Simulation summary

Calculations on the reaction HCOO* → HCO* + O* on Rh(100) with optB88-vdW//rev-vdW-DF2 (remark: the same calculation in rev-vdW-DF2 missed its lab check) yield an E_TS − E_IS, with the adsorbed reactant as initial state of 0.92 eV.